Computed values

When a (0001)-oriented RhBa₃C₃N₃ surface (space group P6₃/m) (thickness t = 11.5 Å) is calculated with r²SCAN, the IP is 1.8 eV. We ran r²SCAN on a (0001)-oriented Sn₂Ta surface (space group P6₂22) (thickness t = 12.3 Å) and found that its electronic DOS in a window of about ±0.2 eV centered on the Fermi energy is 0.813 states/eV per atom. When a neutral Cd vacancy (V_Cd) (site 1 of 4) in ZnCd₂SSe₂ (space group Pm) (48-atom host supercell, chemical potentials taken from the elemental phases) is calculated with optB88-vdW (remark: doubtful: it includes the strain energy of another functional's geometry), the defect formation energy is 2.9 eV. We ran r²SCAN on the neutral Te self-interstitial (Teᵢ) in Y₂TeS (space group P6₃/mmc) (32-atom host supercell, chemical potentials taken from the elemental phases) and found that its defect formation energy is 3.7 eV. When In₃Pt₂ (space group P3̄m1) is calculated with optB88-vdW, the electronic DOS in a window of about ±0.4 eV centered on the Fermi energy is 0.267 states/eV per atom. When GaZnPdRu (space group F4̄3m) is calculated with HSE, the electronic DOS in a window of about ±0.4 eV centered on the Fermi energy is 0.270 states/eV per atom. We ran r²SCAN+D3(BJ) on the neutral Se self-interstitial (Seᵢ) in Ga₈TeSe₅S₂ (space group P3m1) (48-atom host supercell, chemical potentials taken from the elemental phases) and found that its defect formation energy is 0.8 eV. When a (001) film of MgRhZn (about 14 Å thick (on the ordered crystal's own axes)) is calculated with r²SCAN, the electronic DOS in a window of about ±0.2 eV centered on the Fermi energy is 0.441 states/eV per atom.